Compound & Symmetry & Method & Result \\
\hline
Sn7Cu2Ba3 & #65 & DFT (r2SCAN) & mean Bader charge (Ba) 1.18 e; mean Bader charge (Cu) -0.35 e; mean Bader charge (Sn) -0.41 e \\
SnCu4Sr & #216 & DFT (r2SCAN) & energy above hull 172 meV/atom; cohesive energy 3.53 eV/atom; density 7.69 g/cm³; formation energy with spin-orbit coupling -0.092 eV/atom \\